{"compound": "gaseous CO(OH)2⁺", "system": "doublet, cation of: carbonic acid", "method": "ωB97X-D3(BJ)", "Hirshfeld spin density on C": 0.04, "Hirshfeld Nα − Nβ for the O atom bearing no H": 0.88}
{"compound": "SiMe3(NMe2) adsorbed on α-quartz SiO2(0001) with 9.7 geminal silanols per nm²", "system": "not dissociated, surface concentration 0.70E14 cm-2", "method": "r2SCAN+rVV10", "Bader charge on the adsorbate (net, positive for electron loss) [e]": 0.14, "VL shift upon adsorption [eV]": -0.81}
{"compound": "amorphous In-Ga-O with In:Ga = 1:2", "system": "Ga atom (bonded to 4 O; 3.55 Å from the defect) at an O vacancy holding one H (charge -1; as H on metal; the missing O was bonded to 1 In and 3 Ga; nearest metals In at 2.0 Å, Ga at 2.1 Å, Ga at 2.2 Å, Ga at 2.4 Å and Ga at 3.2 Å)", "method": "LAK on r2SCAN geometries", "remark": "such values missed their lab check; a learned potential made the glass; metals trap two of the electrons, and in HSE06 such forms are almost never as stable as charge +1", "⁷¹Ga quadrupolar coupling constant C_Q [MHz]": 16.6}
{"compound": "amorphous 2:3:1 indium-gallium-zinc oxide", "system": "In atom (bonded to 6 O; 3.54 Å from the defect) at an O vacancy (charge 0; the missing O was bonded to 2 In, 1 Ga and 1 Zn; nearest metals Ga at 1.6 Å, In at 1.7 Å, Zn at 2.1 Å, In at 2.5 Å and In at 3.5 Å)", "method": "DFT-r2SCAN", "remark": "such values missed their lab check, which had only other elements; a learned potential made the glass", "indium-115 quadrupolar coupling C_Q [MHz]": 76, "EFG tensor asymmetry": 0.87}
{"compound": "beta-silicon nitride", "space_group": "P6_3/m", "system": "As in an interstitial position, charge state +2, 1 unpaired electron, free-carrier scattering neglected, defect concentration 1 × 10²⁰ cm⁻³", "method": "HSE06 (partly with r2SCAN force constants) + T-matrix and Boltzmann transport", "remark": "the same calculation in r2SCAN missed its lab check on dopants that give free carriers; the defect's scattering is probably a little low; leaves out scattering by the defect's spin or reorientation; this method makes the pure crystal's conductivity far too high; rough, as an atom is too loosely held to be harmonic", "⟨τph-def⁻¹⟩ at 2 THz [ns⁻¹]": 3.6, "⟨τph-def⁻¹⟩ at 3 THz [ns⁻¹]": 7.1, "⟨τph-def⁻¹⟩ at 4 THz [ns⁻¹]": 6.9, "⟨τph-def⁻¹⟩ at 6 THz [ns⁻¹]": 43, "⟨τph-def⁻¹⟩ at 8 THz [ns⁻¹]": 70, "⟨τph-def⁻¹⟩ at 12 THz [ns⁻¹]": 79}
{"compound": "amorphous-phase Si4O5N2", "system": "reaction Si-N + NH3 → Si-NH2 + H-N of one molecule with one Si-N bond, mean value for 3 representative bonds", "method": "r2SCAN+rVV10", "remark": "barely checked against measurements; a learned potential made the glass; probably about 0.2 eV too low, to judge by coupled cluster on molecules; at some sites the attacked bond doesn't fully break; at some sites a higher saddle may lie on the way; at some sites it includes the molecule's move from another atom, where it may react more easily", "ETS − E(lowest state of the molecule beside the bond) [eV]": 2.15}
{"compound": "amorphous Ga2O3", "system": "defect-free, quenched sample 1", "method": "LAK ΔSCF on r2SCAN geometries", "remark": "such values missed their lab check; a learned potential made the glass", "change in the site-averaged binding-energy spacing ΔEB(O 1s − Ga 2p) on going from crystalline β-Ga2O3 to the sample [eV]": -0.06}
{"compound": "H2S adsorbed on bare ZrN(100)", "system": "coverage 0.73 per nm², intact", "method": "rev-vdW-DF2", "remark": "the same calculation in r2SCAN+rVV10 missed its lab check; the program warned about an electronic state; at best metastable, as a reacted form is lower in r2SCAN+rVV10", "adsorption energy (negative if bound) [eV]": -0.61}